At the optB88-vdW level, a neutral Hf antisite on the Ir site in rhombohedral Hf-Ir-Al compound Hf2IrAl3 (R-3m, no. 166) (supercell of 24 atoms) shows a density of states N(E) averaged over approximately EF ± 0.4 eV of 0.735 states/eV per atom.

At the HSE06 level, substitutional In on the Mo site in A15 Mo3Ge (substitution level 1/24) (remark: doubtful: it includes the strain energy of another functional's geometry) shows a substitution energy E_sub of 2.99 eV.

At the r2SCAN+D3(BJ)-ATM level, a neutral P vacancy (site 2 of 3) in monoclinic Nb4AsP3 (Pc, no. 7) (32-atom supercell, elemental reference states) shows a formation energy of 4.74 eV.

At the rVV10 level, an atomically thin sheet of triclinic InSrBF6 (P1, no. 1) (2 monolayers) shows a conduction-band effective mass of 0.67 m_0.

At the DD-r2SCANH level, substitutional Ir on the In site in beta-indium(II) selenide (P6_3/mmc, no. 194) (substitution level 1/16) (remark: doubtful) shows a computed highest occupied to lowest unoccupied eigenvalue gap of 0.000 eV, a cell spin magnetic moment of 0.500 μ_B and a highest spin moment of any atom of 0.302 μ_B.

According to HSE06, Mg2Cd3S4Te (I-4m2) has a computed max. energy gap near EF of 1.744 eV and a computed highest occupied to lowest unoccupied eigenvalue gap of 1.744 eV.

According to r2SCAN+rVV10, the (110) surface of MnNiSn (F-43m) (10.2 Å film) has a density of states N(E) averaged over approximately EF ± 0.2 eV of 0.462 states/eV per atom and a highest spin moment of any atom of 4.124 μ_B.

According to r2SCAN, substitutional vanadium on the Hf site in tetragonal barium hafnium oxide (Ba2HfO4) (I4/mmm, no. 139) (substitution level 1/5) (remark: doubtful) has a cell spin magnetic moment of 1 μ_B.

At the PBEsol level, orthorhombic manganese iron boride (MnFe3B4) (Pmm2, no. 25) shows a density of states N(E) averaged over approximately EF ± 0.4 eV of 0.695 states/eV per atom, a spin polarization near the Fermi level of -35.73 % and a highest spin moment of any atom of 1.562 μ_B.

According to r2SCAN, Mn substituting for Si in thortveitite (Sc2Si2O7) (C2/m) (1 in 6) has a cell spin magnetic moment of 2.999 μ_B and a highest spin moment of any atom of 2.614 μ_B.

According to r2SCAN, substitutional Nb on the Ta site (site 2 of 2) in monoclinic strontium tantalum vanadium oxide (SrTa2V2O11) (Cm, no. 8) (substitution level 1/4) (remark: doubtful) has a substitution energy E_sub of 0.80 eV.

At the PET-MAD-S 1.6 (machine-learned potential) level, the (100) face of orthorhombic Ti-Pd compound Ti2Pd3 (Cmcm, no. 63) (21.1 Å slab) shows a surface formation energy of 1.81 J/m².

At the rVV10 level, substitutional Sn on the As site in tetragonal zirconium platinum arsenide (ZrPt5As) (P4/mmm, no. 123) (substitution level 1/4) (remark: doubtful: it includes the strain energy of another functional's geometry) shows a substitution energy E_sub of -0.58 eV.

According to PBEsol, BeCdSi2P4 (Ama2) has a mean atomic volume of 18.9 Å³ per atom.

According to HSE06, MgZn7S5Te3 (Cm) has a computed max. energy gap near EF of 1.934 eV and a computed highest occupied to lowest unoccupied eigenvalue gap of 1.934 eV.

According to r2SCAN, substitutional Zn on the Mo site in trigonal molybdenum mononitride (MoN) (P3m1, no. 156) (substitution level 1/18) has an a-axis lattice constant of 2.862 Å, a lattice parameter c of 2.839 Å, an avg. dopant–NN distance (6 neighbors) of 2.236 Å and a relative change in mean atomic volume of -0.067 %.

According to HSE06, a neutral Br vacancy in BaClBr (Pnma) (24-atom cell) has a computed max. energy gap near EF of 4.434 eV, a computed highest occupied to lowest unoccupied eigenvalue gap of 0.874 eV, a cell spin magnetic moment of 1 μ_B and a highest spin moment of any atom of 0.038 μ_B.

According to PET-OMat-S (machine-learned potential), a neutral Ni vacancy (site 1 of 4) in monoclinic Sc-Ni-Sn compound Sc3Ni8Sn (Cm, no. 8) (36-atom supercell, elemental reference states) has a formation energy of 1.30 eV.

At the r2SCAN level, the (100) face of tetragonal PtLaBN (P4/nmm, no. 129) (3.8 Å slab) shows an E_vac − EF of 2.81 eV.

At the PBEsol level, Pd substituting for Co in Co2ZrSi2 (I4/mmm) (1 in 10) shows a substitution energy E_sub of 0.36 eV.

At the r2SCAN+D3(BJ)+SOC level, the (010) face of orthorhombic dihafnium nitride (Hf2N) (Pnnm, no. 58) (8.2 Å slab) shows a density of states N(E) averaged over approximately EF ± 0.2 eV of 0.771 states/eV per atom.

According to SevenNet-l3i5+D3(BJ) (machine-learned potential), a neutral F interstitial defect in monoclinic scandium aluminum nitride (ScAl2N3) (Cm, no. 8) (36-atom supercell, elemental reference states) has a formation energy of -1.37 eV.

According to PBEsol, tetragonal Mg-Ag-Cu compound Mg5Ag4Cu (P4/mmm, no. 123) (remark: without LO-TO splitting) has a highest-frequency Γ mode without LO–TO splitting of 268 1/cm.

At the r2SCAN level, a neutral K interstitial in trigonal MnKSbCl6 (P312, no. 149) (supercell of 27 atoms) shows a displacement d_max of the most displaced host atom of 0.504 Å.